According to SevenNet-l3i5 (machine-learned potential), Sn6Ge5Si (P3m1) (-2.4% biaxial strain in the (0001) plane) has a volume of 28.7 Å³ per atom.

According to r2SCAN+D3(BJ), C16H4F6P2Te2 (No. 2) has a volume of 13.4 Å³ per atom.